{"formula": "SiO2(101) (α-cristobalite, 4.9 single silanols/nm²)", "case": "band of the bend of OH bonded to Hf and Si (one mode per cell) at the reacting site after the step O-Hf(NEtMe)(OH)2* + H2O → O-Hf(OH)3* + HNEtMe (earlier: Hf(NEtMe)4 binds at O-H and loses NEtMe as HNEtMe, then H2O replaces the grafted group's NEtMe with OH, releasing HNEtMe (twice)), supercell cross-section 1.6 nm²", "xc": "rev-vdW-DF2", "remark": "such values missed their lab check in r2SCAN+rVV10; the product may have lower forms", "harmonic normal-mode frequency [cm-1]": 976}